compound & case & method & remark & result \\
\hline
amorphous SiO$_{2}$ with a surface OH concentration of 4.1 × 10¹⁴ cm⁻² & etch step (*O)2SiF2 + NH3(g) → (*O)SiF2(NH2) + *OH (NH3 breaking the Si-O back bond; once the site has reacted with 1 HF), at the Si that starts bonded to F at 1.57, F at 1.58, O at 1.59 and O at 1.61 Å, whose 1.59 Å bond breaks, 1.45 nm² cell & r2SCAN+rVV10 & not checked against measurements; one patch of a glass that a learned potential made; one site of one small amorphous model; the surface is metastable, as it has a lower form & reactant adsorption energy (negative if bound) -0.82 eV \\
amorphous Si3N4 with 4.3 NH2 and 4.3 NH per nm² & reaction N-H* + HfCl4 → N-HfCl3* + HCl (first ligand exchange), 1.16 nm² cell & ωB97M-V//r2SCAN+rVV10 & not checked against measurements; one patch of a glass that a learned potential made & adsorption energy before reaction (negative if bound) -2.29 eV \\
2×1 reconstruction of the clean Si(001) surface & reaction Si3H8(g) → Si3H7* + H* (dissociative adsorption) at neighbouring atoms of two dimers in one row (bare Si and bare Si), 2.36 nm² cell & rev-vdW-DF2//r2SCAN+rVV10 & not checked against measurements & adsorption energy before reaction (negative if bound) -0.78 eV; energy of reaction from isolated reactants to product, at the best site identified -2.13 eV \\
Si$_{0.5}$Ge$_{0.5}$(100)(2×1) with two H per dimer (one on each atom) & etch step (*Ge)(*GeH)(*Si)SiH + HF(g) → (*Ge)(*GeH)SiHF + *SiH (HF breaking the Si-Si back bond), at the Si that starts bonded to H at 1.49, Si at 2.36, Ge at 2.40 and Ge at 2.45 Å, whose 2.36 Å bond breaks, 1.22 nm² cell & RPBE//r2SCAN+rVV10 & not checked against measurements; one random arrangement of the alloy & reactant adsorption energy (negative if bound) 0.03 eV; energy change on forming the product from the separated reactants -0.23 eV \\
2×1-reconstructed Ge(100) with OH and H sharing each dimer and no alternation of the OH side along the row & reaction O-H* + BCl3 → O-BCl2* + HCl (first ligand exchange), 1.28 nm² cell & ωB97M-V//r2SCAN+rVV10 with a CCSD(T) cluster correction & not checked against measurements & adsorption energy before reaction (negative if bound) -1.49 eV; reaction energy with both reactants and products at infinite separation -0.88 eV; reaction energy from separated reactants to adsorbed products, before desorption -1.16 eV; E$_{des}$ (product) 0.27 eV \\
m-HfO$_{2}$($\bar{1}$11) fluorinated to 18.3 F per nm² & ligand transfer F* + Hhfac → hfac* + HF, which hands hfac to a top Hf atom (originally bonded to 5 F and 3 O), 1.31 nm² cell & rev-vdW-DF2//r2SCAN+rVV10 & not checked against measurements; the starting site has a lower form; the surface is metastable, as it has a lower form & adsorption energy before reaction (negative if bound) -0.56 eV; energy of the separated products relative to the separated reactants 0.06 eV; reaction energy from the separated reactants to the adsorbed products, before desorption 0.10 eV \\